First-principles data

1. UAsS in P4/nmm, No. 129, (100)-oriented surface, 7.6 Å slab: SevenNet-l3i5 (machine-learned potential) surface energy 1.0 J/m²
2. Sr-Ca-Ag compound SrCaAg in C2/m, No. 12, (110)-oriented surface, 12.1 Å slab: PET-MAD-S 1.6 (machine-learned potential) surface energy 0.7 J/m²
3. Co-Ag-Al compound Co2AgAl4 in R-3m, No. 166, (11-20)-oriented surface, 4.2 Å slab: MACE-MPA-0 (machine-learned potential) surface energy 1.4 J/m²
4. TaPt in P4/nmm, (110) surface, 14.2 Å film: r2SCAN+D3(BJ) surface energy 2.7 J/m²
5. LaIr in P63/mmc, (10-10) surface, 3.8 Å film: r²SCAN surface energy 1.1 J/m²
6. Nb-Ru compound NbRu3 in P6_3/mmc, No. 194, (0001)-oriented surface, 4.3 Å slab: SevenNet-l3i5 (machine-learned potential) surface energy 1.9 J/m²
7. GaTaO4 (gallium tantalum oxide) in I4_1md, No. 109, (100)-oriented surface, 9.8 Å slab: r2SCAN+D3(BJ)-ATM surface energy 1.3 J/m²
8. Sr-Pt-In compound Sr2Pt2In in C2/c, No. 15, (100)-oriented surface, 19.9 Å slab: GGA-PBEsol surface energy 0.9 J/m²
9. NbCoP in Pnma, (010) surface, 7.1 Å film: mBEEF (remark: doubtful: it includes the strain energy of another functional's geometry) surface energy 2.5 J/m²
10. Ni-Cu compound Ni3Cu4 in C2/m, No. 12, (100)-oriented surface, 16.1 Å slab: r2SCAN+rVV10 surface energy 2.5 J/m²
11. CaFePN in P4/nmm, No. 129, (100)-oriented surface, 5.4 Å slab: MACE-MPA-0 (machine-learned potential) surface energy 1.7 J/m²
12. BaMg2As2 (barium magnesium arsenide) in I4/mmm, No. 139, (100)-oriented surface, 17.2 Å slab: LDA (remark: doubtful: it includes the strain energy of another functional's geometry) surface energy 1.0 J/m²
13. Rb2HgGeSe4 in I-4, No. 82, (100)-oriented surface, 11.6 Å slab: r2SCAN+SOC (remark: doubtful: it includes the strain energy of another functional's geometry) surface energy 0.2 J/m²
14. Pt-Au-Ag compound Pt2AuAg8 in C2/m, No. 12, (001)-oriented surface, 6.1 Å slab: GGA-PBEsol surface energy 1.6 J/m²
15. TaWSi in Ima2, (010) surface, 6.0 Å film: PET-MAD-S 1.6 (machine-learned potential) surface energy 3.3 J/m²
16. Sc2SiTe in R-3m, No. 166, (10-10)-oriented surface, 5.7 Å slab: LDA (remark: doubtful: it includes the strain energy of another functional's geometry) surface energy 1.3 J/m²
17. rutile-type RuO2, (110)-oriented surface, 9.5 Å slab: GGA-PBEsol surface energy 1.4 J/m²
18. Sr-Ni-Al compound SrNiAl2 in R-3m, No. 166, (11-20)-oriented surface, 10.4 Å slab: MACE-MPA-0 (machine-learned potential) surface energy 1.0 J/m²
19. Co-Pd compound CoPd in P-6m2, No. 187, (11-20)-oriented surface, 6.6 Å slab: PET-OMat-S (machine-learned potential) surface energy 1.7 J/m²
20. Mg2STe in I-42d, (110) surface, 8.6 Å film: HSE surface energy 0.4 J/m²
21. Co-Pt compound CoPt8 in I4/mmm, No. 139, (110)-oriented surface, 17.5 Å slab: GAM (remark: doubtful: it includes the strain energy of another functional's geometry) surface energy 1.6 J/m²
22. Y-Pd-Au-In compound YPdAuIn in F-43m, No. 216, (110)-oriented surface, 9.6 Å slab: LDA (VWN) (remark: doubtful: it includes the strain energy of another functional's geometry) surface energy 1.2 J/m²
23. Mg-Ga-Sn compound Mg4GaSn5 in P4/mmm, No. 123, (101)-oriented surface, 9.9 Å slab: MS-B86bl (remark: doubtful: it includes the strain energy of another functional's geometry) surface energy 0.6 J/m²
24. Rb2RuCl5Br in I4mm, No. 107, (100)-oriented surface, 14.1 Å slab: r²SCAN (remark: doubtful: the reference from which the result counts may be unsound) surface energy 0.1 J/m²